At the r2SCAN+rVV10 level, the etch step (*GeH)(*Si)2Si(OH) + H2O(g) + H2O(g) → (*Si)2Si(OH)2 + *GeH2 + H2O(g) (H2O breaking the Si-Ge dimer bond, with a second H2O as the proton's relay) on dimerized Si0.5Ge0.5(100) with OH at the Si end and H at the Ge end of each dimer, on alternating sides of the row (scission of the 2.47 Å bond at the Si center initially coordinated by one O (1.66 Å), two Si (2.35, 2.36 Å) and one Ge (2.47 Å), 1.22 nm² cell) (remark: one random arrangement of the alloy; so low a frequency is only rough) shows a lower bound on the wavenumber of the unstable (imaginary) mode at the TS of 101 1/cm. At the r2SCAN+rVV10 level, the reaction O-H* + Ta(OMe)5 → O-Ta(OMe)4* + MeOH (first ligand exchange) on (101) face of α-cristobalite (SiO2) bearing 4.9 single silanols (≡Si–OH) per square nanometre (calculated in a cell of 1.63 square nanometers) (remark: so low a frequency is only rough) shows a lower bound on the magnitude of the unstable-mode frequency at the transition state of 143 1/cm.